{"compound": "Sc2SiSe", "space_group": "R-3m", "method": "PBEsol", "lowest q = 0 optical phonon frequency ν_opt (minus sign if imaginary) [cm⁻¹]": 178.4}
{"compound": "In2Ga3Sb3As2", "space_group": "R3m", "method": "rev-vdW-DF2", "mean atomic volume [Å³ per atom]": 30}
{"compound": "CaLaNiCu", "space_group": "Amm2", "system": "-1.5% uniaxial deformation along [001]", "method": "r2SCAN", "lowest q = 0 optical phonon frequency ν_opt (minus sign if imaginary) [cm⁻¹]": 79.27}
{"compound": "MgBe2ZnSeS3", "space_group": "Cm", "method": "HSE06", "remark": "doubtful: it includes the strain energy of another functional's geometry", "E_mix (ref. MgBe2ZnSe4 and MgBe2ZnS4, both P-42m) [meV atom⁻¹]": 8.444}
{"compound": "PbHg4Te5", "space_group": "Imm2", "method": "MACE-MPA-0 (machine-learned potential)", "mean atomic volume [Å³ per atom]": 40}
{"compound": "In4PAsSb2", "space_group": "Pmm2", "system": "+1% biaxial strain in the (001) plane", "method": "r2SCAN", "cell length a [Å]": 4.492, "unit cell dimension b [Å]": 4.492, "cell parameter along the c axis [Å]": 12.38, "density [g/cc]": 5.375, "average nearest-neighbour interatomic distance [Å]": 2.707, "shortest As–neighbor distance in the first coordination shell [Å]": 2.676}
{"compound": "Zn3InAlS6", "space_group": "R3m", "method": "rVV10", "remark": "without LO-TO splitting", "highest-frequency Γ mode without LO–TO splitting [cm⁻¹]": 397}
{"compound": "RbK5P2", "space_group": "P3m1", "system": "biaxially strained by +0.75% in the (0001) plane", "method": "PET-OMat-S+D3(BJ) (machine-learned potential)", "lowest q = 0 optical phonon frequency ν_opt (minus sign if imaginary) [cm⁻¹]": 51.82}
{"compound": "ScBrI2", "space_group": "Cm", "method": "BEEF-vdW", "enthalpy of formation [eV/atom]": -1.5}
{"compound": "LaIr2Al2", "space_group": "I4/mmm", "system": "lattice parameters set to LaIr2Ga2 values", "method": "r2SCAN", "out-of-plane (c-axis) ρλ product [10⁻¹⁶ Ω m²]": 8.498}
{"compound": "TaPdNi2Ge2", "space_group": "P4mm", "method": "PBEsol", "lowest q = 0 optical phonon frequency ν_opt (minus sign if imaginary) [cm⁻¹]": 86.41}
{"compound": "InScO2", "space_group": "R-3m", "method": "PBEsol", "lowest q = 0 optical phonon frequency ν_opt (minus sign if imaginary) [cm⁻¹]": 97.11}
{"compound": "CaThF6", "space_group": "Fm-3m", "method": "PBEsol", "lowest q = 0 optical phonon frequency ν_opt (minus sign if imaginary) [cm⁻¹]": 29.45, "relative permittivity εr (electronic contribution, averaged over directions)": 1.928, "n∞ (orientational average)": 1.389, "birefringence (ne − no)": 0.000}
{"compound": "Ba2LaAsO6", "space_group": "C2/m", "method": "PBEsol", "low-frequency dielectric constant": 26}
{"compound": "NiPt", "space_group": "R-3m", "method": "EAM (force field)", "lowest q = 0 optical phonon frequency ν_opt (minus sign if imaginary) [cm⁻¹]": 109.2}
{"compound": "WN2", "space_group": "P-6m2", "system": "+2.4% biaxial strain in the (10-10) plane", "method": "HSE06", "calculated energy gap [eV]": 1.4}
{"compound": "Ti2WPt", "space_group": "Fm-3m", "method": "MS-B86bl", "mean atomic volume [Å³ per atom]": 15}
{"compound": "Sc2HfIr2", "space_group": "P-3m1", "system": "+2.25% uniaxial deformation along [11-20]", "method": "vdW-DF3-opt2", "calculated energy gap [eV]": 0.0}
{"compound": "Cu2ZnCdV2O8", "space_group": "C2/m", "system": "biaxially strained by +4.5% in the (001) plane", "method": "r2SCAN", "distance from zinc to the furthest atom in its first coordination sphere [Å]": 2.169, "strain perpendicular to the (001) plane [%]": -4.129}
{"compound": "MgGa2Te4", "space_group": "I-4", "method": "PBEsol", "elastic tensor component C44 [GPa]": 23.64, "Poisson's ratio (Hill)": 0.271, "polycrystalline longitudinal sound velocity [km s⁻¹]": 3.120, "polycrystalline transverse sound velocity [km s⁻¹]": 1.750, "elastic Debye temperature θD [K]": 183.8, "hole effective mass mh* harmonically averaged over directions [m_e]": 0.273}
{"compound": "Nb2Au3", "space_group": "Fmmm", "method": "r2SCAN", "cell length a [Å]": 4.105, "unit cell dimension b [Å]": 4.106, "cell parameter along the c axis [Å]": 20.70, "density [g/cc]": 14.79, "average nearest-neighbour interatomic distance [Å]": 2.881, "average distance between Nb and its 12 nearest neighbours [Å]": 2.898}
{"compound": "K2AcLaSe4", "space_group": "P2/m", "method": "PBEsol", "remark": "doubtful", "effective mass of electrons [m_e]": 0.60}
{"compound": "PbH2CdO2Cl2", "space_group": "P3m1", "method": "PBEsol", "elastic tensor component C13 [GPa]": 34.63, "elastic tensor component C33 [GPa]": 46.55, "elastic tensor component C44 [GPa]": 12.94, "Poisson's ratio (Hill)": 0.378, "polycrystalline longitudinal sound velocity [km s⁻¹]": 3.299, "polycrystalline transverse sound velocity [km s⁻¹]": 1.463}
{"compound": "ZnHfO3", "space_group": "R-3", "method": "r²SCAN+D3(BJ)-ATM", "mean atomic volume [Å³ per atom]": 11}